Computed values

Mn6Fe7 (C2/m, no. 12), (10-1)-oriented surface by r²SCAN -> surface energy γ 2.2 J/m2
SrPd4Si (Pnma, no. 62), (101)-oriented surface by r²SCAN -> surface energy γ 1.2 J/m2
Mn12Ge5 (R32), (10-11) surface by r²SCAN -> surface energy γ 1.4 J/m2
NdMg2FeO6 (Pc, no. 7), (111)-oriented surface by r²SCAN+U (remark: may be polar) -> surface energy γ 1.2 J/m2